In3Al2Ga2Sb2As5 (Cm) was studied in DFT-HSE06, where its computed band gap Eg equals 0.7 eV.

NaLuTe2 (P63/mmc) was studied in CAM-B3LYP+SOC, where its cell volume per atom equals 32 Å^3/atom.

Within DFT-HSE06, monoclinic Hf4Zn2In5 (P2/m) is found to have a computed band gap Eg of 0.0 eV.

Within DFT-PBEsol, orthorhombic Zr2BC (Cmcm) is found to have a density of electronic states g(E) within roughly 0.2 eV on either side of the Fermi level of 0.366 states/eV per atom, an isotropic shear modulus μ (Hill approximation) of 141.5 GPa, a Young's modulus E in the Hill approximation of 345.0 GPa, a Poisson's ratio νH in the Hill approximation of 0.219, a longitudinal sound velocity vl (polycrystalline) of 7.800 km s⁻¹ and a S-wave velocity of the polycrystalline material of 4.677 km s⁻¹.